First-principles data

| formula | case | method | remark | ΔE$_{ads}$ for the molecularly adsorbed state (negative = stable) [eV] |
|---|---|---|---|---|
| OH-terminated amorphous SiO$_{2}$ (4.1 OH nm⁻²) | RuO4 adsorbed on a full inhibitor layer of pivalic acid (bound by tBuCOOH + OH* → C5H9O2* + H2O; 2.8 per nm²), 1.45 nm² cell | HSE06-D3(BJ)//r²SCAN+rVV10 | not checked against measurements; one patch of a glass that a learned potential made; the slab has a lower form | -0.59 |